tetragonal SrTiO₃, point defect Tc_Ti, defect charge 0, electron spin 3/2, point symmetry ~C1 by r²SCAN on HSE06 geometries (remark: some of the distortion may be the host's own) → net spin on all the O atoms 0.67 electrons, net spin on all the Sr atoms 0.01 electrons, net spin on all the Tc atoms 2.08 electrons, net spin on all the Ti atoms 0.23 electrons